Calculated properties

compound  symmetry  method  lattice constant a [Å]  lattice constant b [Å]  lattice constant c [Å]  density [g/cm³]  mean distance to the nearest neighbour [Å]  mean distance from Ag to its 4 nearest neighbours [Å]
Ag2CdGeSe2Te2  P1  HSE  6.114  6.132  7.575  5.748  2.551  2.721